{"formula": "Al(CH3)ClI* → Al(CH3)Cl* + I* on θ-CuAl2(101) (Al/Cu-terminated)", "xc": "harmonic transition-state theory on r2SCAN+rVV10//rev-vdW-DF2", "remark": "the same calculation in rev-vdW-DF2 missed its lab check on barriers", "log₁₀ of the forward rate constant kf (s⁻¹) at 200 °C": 11.4, "log₁₀ of the forward rate constant kf (s⁻¹) at 300 °C": 11.6, "log₁₀ of the forward rate constant kf (s⁻¹) at 400 °C": 11.8, "common logarithm of the rate constant of the back reaction in s⁻¹ per site, at 300 °C and unit coverages": 10.1, "base-10 logarithm of the reactive sticking coefficient at 300 °C": 0.0}
{"formula": "the reaction SiH3Cl* → SiH3* + Cl* on Ni/Si-terminated NiSi(111) precovered with 1.7 CH2CHCH2 per nm²", "case": "1.16 nm² cell", "xc": "harmonic transition-state theory on r2SCAN+rVV10//rev-vdW-DF2", "remark": "the same calculation in rev-vdW-DF2 missed its lab check on clean surfaces' barriers", "log₁₀ of the forward rate constant kf (s⁻¹) at 200 °C": 10.1, "log₁₀ of the forward rate constant kf (s⁻¹) at 300 °C": 10.5, "log₁₀ of the forward rate constant kf (s⁻¹) at 400 °C": 10.7, "common logarithm of the rate constant of the back reaction in s⁻¹ per site, at 300 °C and unit coverages": -1.8, "log10 of the reactive uptake coefficient at 300 °C, excluding site blocking by the layer": -0.5}
{"formula": "bond cleavage in adsorbed CH3CCH3 yielding CH3CCH2* + H* on the Mo/Si termination of tetragonal MoSi2(110)", "xc": "harmonic transition-state theory on rev-vdW-DF2", "remark": "this method missed its lab check on barriers", "log₁₀ of the forward rate constant kf (s⁻¹) at 200 °C": 6.9, "log₁₀ of the forward rate constant kf (s⁻¹) at 300 °C": 7.9, "log₁₀ of the forward rate constant kf (s⁻¹) at 400 °C": 8.7, "common logarithm of the rate constant of the back reaction in s⁻¹ per site, at 300 °C and unit coverages": 6.8}
{"formula": "surface reaction H2O2* → OOH* + H* over Rh(111) in the presence of 1.9 adsorbed acac groups per nm²", "case": "1.57 nm² cell, acac: acetylacetonate", "xc": "harmonic transition-state theory on r2SCAN+rVV10//rev-vdW-DF2", "remark": "the same calculation in rev-vdW-DF2 missed its lab check on clean surfaces' barriers; an adsorbed state may be short-lived; only an estimate, as no saddle converged; the slab's lower magnetic state isn't used; may be too fast, as any rise to the separated fragments isn't counted; a reactant or product has no intact minimum; further bonds break past the saddle", "log₁₀ of the forward rate constant kf (s⁻¹) at 200 °C": 8.6, "log₁₀ of the forward rate constant kf (s⁻¹) at 300 °C": 9.4, "log₁₀ of the forward rate constant kf (s⁻¹) at 400 °C": 10.0}
{"formula": "elementary step CHCHCCHCHCC* + * → CHCHCCHCH* + C2* on Al-terminated NiAl(100)", "xc": "harmonic transition-state theory on RPBE//rev-vdW-DF2", "log₁₀ of the forward rate constant kf (s⁻¹) at 200 °C": 2.2, "log₁₀ of the forward rate constant kf (s⁻¹) at 300 °C": 4.2, "log₁₀ of the forward rate constant kf (s⁻¹) at 400 °C": 5.6, "common logarithm of the rate constant of the back reaction in s⁻¹ per site, at 300 °C and unit coverages": 1.5}
{"formula": "reaction Sc(Me-amd)Cp2* → Sc(Me-amd)(Cp)* + (Cp)* on Al/Sc-terminated Al3Sc(111) precovered with 2.0 (Cp) per nm²", "case": "2.03 nm² cell, Me-amd: N,N'-dimethylacetamidinate", "xc": "harmonic transition-state theory on optB88-vdW//rev-vdW-DF2", "remark": "the same calculation in rev-vdW-DF2 missed its lab check on clean surfaces' barriers; the path may rise further; only an estimate, as no saddle converged; may be too fast, as any rise to the separated fragments isn't counted", "log₁₀ of the forward rate constant kf (s⁻¹) at 200 °C": 4.6, "log₁₀ of the forward rate constant kf (s⁻¹) at 300 °C": 5.9, "log₁₀ of the forward rate constant kf (s⁻¹) at 400 °C": 6.7}
{"formula": "surface reaction CHC(C)NH2_ads → CHC(C)NH_ads + H_ads on CoSi2(110), Co/Si termination", "xc": "harmonic transition-state theory on r2SCAN+rVV10//rev-vdW-DF2", "remark": "the same calculation in rev-vdW-DF2 missed its lab check on barriers", "log₁₀ of the forward rate constant kf (s⁻¹) at 200 °C": 6.6, "log₁₀ of the forward rate constant kf (s⁻¹) at 300 °C": 7.6, "log₁₀ of the forward rate constant kf (s⁻¹) at 400 °C": 8.3, "common logarithm of the rate constant of the back reaction in s⁻¹ per site, at 300 °C and unit coverages": 2.2}
{"formula": "surface reaction cyclo[CH2CH2CH2CH2CH2]* → cyclo[CH2CH2CH2CH2CH]* + H* over the Al-terminated (10-11) plane of Ni2Al3", "xc": "harmonic transition-state theory on optB88-vdW//rev-vdW-DF2", "remark": "the same calculation in rev-vdW-DF2 missed its lab check on barriers", "log₁₀ of the forward rate constant kf (s⁻¹) at 200 °C": 2.3, "log₁₀ of the forward rate constant kf (s⁻¹) at 300 °C": 3.9, "log₁₀ of the forward rate constant kf (s⁻¹) at 400 °C": 5.0, "common logarithm of the rate constant of the back reaction in s⁻¹ per site, at 300 °C and unit coverages": -0.6, "base-10 logarithm of the reactive sticking coefficient at 300 °C": -7.4}
{"formula": "reaction Al(MeCp)* → Al* + (MeCp)* on Al-terminated D023-ZrAl3(110)", "xc": "harmonic transition-state theory on r2SCAN+rVV10//rev-vdW-DF2", "remark": "the same calculation in rev-vdW-DF2 missed its lab check on barriers; DFT didn't follow the whole path", "log₁₀ of the forward rate constant kf (s⁻¹) at 200 °C": 4.9, "log₁₀ of the forward rate constant kf (s⁻¹) at 300 °C": 6.2, "log₁₀ of the forward rate constant kf (s⁻¹) at 400 °C": 7.2, "common logarithm of the rate constant of the back reaction in s⁻¹ per site, at 300 °C and unit coverages": 6.0, "base-10 logarithm of the reactive sticking coefficient at 300 °C": 0.0}
{"formula": "bond scission of adsorbed CH3C(O)2CHC(CH3)O that gives CH3C(O)2CHC(CH2)O* and H* on iridium (100)", "xc": "harmonic transition-state theory on rev-vdW-DF2", "remark": "this method missed its lab check on barriers", "log₁₀ of the forward rate constant kf (s⁻¹) at 200 °C": 10.0, "log₁₀ of the forward rate constant kf (s⁻¹) at 300 °C": 10.6, "log₁₀ of the forward rate constant kf (s⁻¹) at 400 °C": 11.0, "common logarithm of the rate constant of the back reaction in s⁻¹ per site, at 300 °C and unit coverages": 3.7}
{"formula": "bond scission of adsorbed NH2NH that gives NH2N* and H* on platinum (111)", "xc": "harmonic transition-state theory on rev-vdW-DF2", "remark": "this method missed its lab check on barriers", "log₁₀ of the forward rate constant kf (s⁻¹) at 200 °C": 1.3, "log₁₀ of the forward rate constant kf (s⁻¹) at 300 °C": 3.5, "log₁₀ of the forward rate constant kf (s⁻¹) at 400 °C": 5.0, "common logarithm of the rate constant of the back reaction in s⁻¹ per site, at 300 °C and unit coverages": 1.7}
{"formula": "reaction Mo(CH2CHCH2)Cp(CO)* → Mo(CH2CHCH2)(Cp)* + CO* on Mo(321)", "xc": "harmonic transition-state theory on rev-vdW-DF2", "remark": "this method missed its lab check on barriers; an adsorbate's ring lies on the surface, and has nearly left its metal; the barrier may be too low, as DFT didn't follow the whole path", "log₁₀ of the forward rate constant kf (s⁻¹) at 200 °C": 5.7, "log₁₀ of the forward rate constant kf (s⁻¹) at 300 °C": 7.0, "log₁₀ of the forward rate constant kf (s⁻¹) at 400 °C": 8.0}